Calculated properties

With r2SCAN+rVV10, we obtain for Mg2GeSe4 (space group I-4) a shear modulus of 18 GPa and a Young modulus of 46 GPa.

Calculations on Co3NiAs12 (space group R-3) with r²SCAN yield a crystal density of 6.75 g/cm^3, an energy relative to competing phases of 15 meV atom⁻¹, a cohesive energy of 3.58 eV atom⁻¹ and a N(E_F) of 0.29 per eV per atom.